Crystal, Symmetry, Method, Result
Ac₂P₃N₇, No. 15, r2SCAN shifted to the HSE06 gap, index of refraction at 589 nm approximately perpendicular to the bc-plane 2.19; principal refractive index at 589 nm (axis inclined 6° to c) 2.21; RI at 589 nm (along b) 2.28
Y₂ZrNbN₄, No. 10, DFT (r2SCAN), visible light transmittance of a 10 nm film 64 %; spectral width of the hyperbolic regime 0.00 eV; interband ε2 averaged over 800–2500 nm 22
Hf₂NiIr₃Si₄, No. 115, DFT (r2SCAN), elastic stiffness C11 257 GPa; elastic stiffness C12 179 GPa; elastic stiffness C13 188 GPa; elastic stiffness C33 328 GPa; elastic stiffness C44 62.7 GPa; elastic stiffness C66 110 GPa
BiMn₂O₆, No. 162, r2SCAN+U, G 90.0 GPa; modulus of elasticity 231 GPa; ν 0.28; ρ_calc 6.87 g/cm^3; bulk modulus 173 GPa; universal elastic anisotropy index 0.29